rhombohedral KNa2Ag3P2 [R-3m] by r2SCAN → dNN(Ag–P) 2.46 Å, dNN(Na–P) 2.93 Å, dNN(K–Na) 3.58 Å
Ga2BiAs [I-42d] by r²SCAN+rVV10 → dNN(Ga–As) 2.47 Å, dNN(Ga–Bi) 2.71 Å
IrCuZn [P3m1] by r2SCAN → dNN(Cu–Zn) 2.54 Å, dNN(Ir–Zn) 2.63 Å
orthorhombic GdNpSe4 [Imm2] by r²SCAN+rVV10 → first-neighbor distance r(Se–Se) 2.73 Å, dNN(Gd–Se) 2.85 Å, dNN(Np–Se) 2.85 Å